Computed values

BeCdSn2P4 in I-4 by r²SCAN -> r2SCAN electron-phonon coupling constant λ at a doping of 0.1 holes per atom 0.39, logarithmic average phonon frequency ω_log at 0.1 holes per atom in r2SCAN 17.3 meV, anisotropic Tc at a doping of 0.1 holes per atom (r2SCAN) 0.6 K, r2SCAN superconducting transition temperature at a doping of 0.1 holes per atom 0.6 K
MgHg2CdTe4 in I-42m by r²SCAN -> r2SCAN electron-phonon coupling constant λ at a doping of 0.1 holes per atom 0.30, logarithmic average phonon frequency ω_log at 0.1 holes per atom in r2SCAN 5.1 meV, anisotropic Tc at a doping of 0.1 holes per atom (r2SCAN) 0.0 K, r2SCAN superconducting transition temperature at a doping of 0.1 holes per atom 0.0 K
Hg4BeS5 in I-4 by r²SCAN -> r2SCAN electron-phonon coupling constant λ at a doping of 0.1 holes per atom 0.32, logarithmic average phonon frequency ω_log at 0.1 holes per atom in r2SCAN 9.3 meV, anisotropic Tc at a doping of 0.1 holes per atom (r2SCAN) 0.0 K, r2SCAN superconducting transition temperature at a doping of 0.1 holes per atom 0.0 K
GaTe in R3m by r²SCAN -> r2SCAN electron-phonon coupling constant λ at a doping of 0.1 holes per atom 0.25, logarithmic average phonon frequency ω_log at 0.1 holes per atom in r2SCAN 9.7 meV, anisotropic Tc at a doping of 0.1 holes per atom (r2SCAN) 0.0 K, r2SCAN superconducting transition temperature at a doping of 0.1 holes per atom 0.0 K